(111) surface of silicon with one H atop every top-layer Si atom, etch step (*Si)Ge(OH)3 + H2O(g) → *SiH + Ge(OH)4(g) (H2O breaking the last Ge-Si back bond), cell area 1.15 nm² | RPBE//r²SCAN+rVV10 (remark: not checked against measurements) | adsorption energy before reaction (negative if bound) -0.19 eV | reaction energy from the separated reactants to the separated products -0.05 eV | energy of the adsorbed products relative to the separated reactants, before desorption 0.05 eV | energy of the desorbed gaseous product relative to its adsorbed state -0.11 eV